{"compound": "Ga7AlN5As3", "space_group": "P3m1, trigonal", "system": "(0001) biaxial strain, ε = -4.5%", "method": "SevenNet-0 (machine-learned potential)", "min. optical phonon freq. at Γ (imag. as negative) [cm-1]": 38.97}
{"compound": "BaMg2As2", "space_group": "I4/mmm, tetragonal", "method": "PET-OMAD-S (machine-learned potential)", "Voigt–Reuss–Hill shear modulus [GPa]": 26.09, "polycrystalline Young's modulus (Hill) [GPa]": 64.65, "elastic stiffness constant C11 [GPa]": 112.5, "elastic stiffness constant C12 [GPa]": 7.02, "elastic stiffness constant C13 [GPa]": 13.45, "elastic stiffness constant C33 [GPa]": 81.63}